{"compound": "am-SiO₂ with a surface OH concentration of 4.1 per nm²", "system": "C atom (in a molecule with no bond to the surface; bonded to H, O and C) of intact adsorbed butanal, coverage 0.69 per nm²", "method": "r2SCAN ΔSCF on r2SCAN+rVV10 geometries", "remark": "not checked against measurements; one small patch, and a learned potential made the glass; the surface is metastable, as it has a lower form; at best metastable, as a reacted form is lower; less sure, as electrons probably drifted into a level that the hole pulls down", "core-level C 1s binding-energy shift (relative to C bonded to H, O and C in gaseous butanal) [eV]": 0.21, "final-state (screening) part of the C 1s shift (relative to C bonded to H, O and C in gaseous butanal) [eV]": -1.02}
{"compound": "adsorbate-free Ru(0001)", "system": "C atom (bonded to 3 H and C) of intact adsorbed SiMe3(OEt), coverage 0.99 per nm²", "method": "r2SCAN ΔSCF on r2SCAN+rVV10 geometries", "remark": "not checked against measurements; at best metastable, as a reacted form is lower", "core-level C 1s binding-energy shift (relative to C bonded to 3 H and C in gaseous SiMe3(OEt), after adding the adsorbate-free surface's work function) [eV]": -0.70, "initial-state part of the C 1s shift (relative to C bonded to 3 H and C in gaseous SiMe3(OEt), after adding the adsorbate-free surface's work function) [eV]": 1.61, "final-state (screening) part of the C 1s shift (relative to C bonded to 3 H and C in gaseous SiMe3(OEt), after adding the adsorbate-free surface's work function) [eV]": -2.31}